Simulation summary

formula, symmetry, case, method, remark, result, measured
palladium nickel silicide PdNiSi2, #31, -, DFT (PBEsol), -, density of states within about 0.2 eV of the Fermi energy 0.249 states/eV per atom, -
InBPAs(11-20) slab, #156, 7.4 Å thick, PBEsol+D3(BJ), -, calculated band gap 0.70 eV, -
TiTaC2, R-3m, "Cl substituting for C, 1 in 14", DFT (PBEsol), doubtful: it includes the strain energy of another functional's geometry, energy of substitution 1.76 eV, -
Mg3Zn2O5, C2/m, -, DFT (PBEsol), -, formation energy -2.22 eV/atom, -
layered hexagonal aluminum nitride(0001) slab, #194, 6.3 Å thick, DFT (PBE), -, nearest-neighbor distance averaged over all atoms 1.916 Å; film thickness measured between the outermost atomic centers 4.268 Å; min. internuclear distance 1.914 Å, -
gallium aluminum nitride GaAlN2, #156, "(11-20) surface, 6.3 Å thick", DFT (PBE), -, nearest-neighbor distance averaged over all atoms 1.853 Å; film thickness measured between the outermost atomic centers 4.864 Å; min. internuclear distance 1.803 Å, -
Mg2SnPCl3, #123, -, PW91, -, density of states within about 0.4 eV of the Fermi energy 0.122 states/eV per atom, -
hafnium titanium oxide HfTi3O8, #21, -, optB88-vdW, -, calculated largest eigenvalue gap in the neighborhood of the Fermi level 2.257 eV; calculated energy gap between occupied and unoccupied states 2.257 eV, -
HfMoN2O2(110) slab, #12, 11.2 Å thick, HSE06@PBE, -, conduction band minimum below the vacuum level 3.94 eV, -
titanium hafnium niobium silicide TiHf2NbSi4, #47, -, DFT (PBE), -, density of states within about 0.4 eV of the Fermi energy 0.514 states/eV per atom, -
GeSi3, #160, "neutral V_Si (next to 3 Ge and 1 Si), 28-atom simulation cell", DFT (PBEsol), doubtful, total magnetic moment per cell 0.220 μ_B; largest on-site spin moment 0.036 μ_B, -
indium gallium oxide InGaO3, #148, "(0001) surface, 18.8 Å thick", DFT (PBEsol), -, conduction band minimum below the vacuum level 4.52 eV, -
strontium calcium fluoride Sr2CaF6, #164, "neutral V_Sr, 36 atoms per supercell, pure elements as reference", DFT (LDA), -, E_f 14.69 eV, -
CdAsP, #24, -, PET-OMAD-S (machine-learned potential), -, formation energy -0.05 eV/atom, -
tantalum tungsten nitride TaWN2, #156, "(11-20) surface, 6.1 Å thick", DFT (PBEsol), -, surface energy per unit area 1.47 J/m^2, -
SnGeO4(001) slab, #13, 10.1 Å thick, DFT (r2SCAN), -, conduction band minimum below the vacuum level 6.58 eV, -
niobium tungsten sulfide NbWS4, #187, "Se_S (next to 3 Nb), 1 out of 16", PBE+D3(BJ), -, density of states within about 0.4 eV of the Fermi energy 0.360 states/eV per atom, -
zirconium tantalum nitride ZrTaN2, #12, "(010) surface, 4.6 Å thick", DFT (PBEsol), -, surface energy per unit area 2.62 J/m^2, -
CdPbSSe, R3m, "(11-20) surface, 4.1 Å film", vdW-DF-C09, -, conduction band minimum below the vacuum level 3.29 eV, -
t-hafnia, -, -, DFT (r2SCAN), doubtful: it includes the strain energy of another functional's geometry, formation energy -3.87 eV/atom, "HfO2 (monoclinic, P21/c): formation enthalpy -1144.7 kJ/mol (298 K)"
SiGe7, #8, "neutral Ge_Si, 32-atom supercell, Si-rich conditions", PET-MAD-S 1.6 (machine-learned potential), -, E_f -0.03 eV, -
niobium tungsten sulfide NbW2S6, -, "neutral V_S (next to 2 Nb and 1 W) in a sheet, 27 atoms per supercell, pure elements as reference", DFT (PBEsol), -, E_f 3.04 eV, -
intermetallic Fe2PtNi(110) slab, #47, 8.5 Å thick, DFT (PBEsol), -, electron work function 5.13 eV, -
magnesium zinc oxide MgZnO2, #156, "(11-20) surface, 4.9 Å thick", DFT (PBEsol), -, ionization potential 5.71 eV, -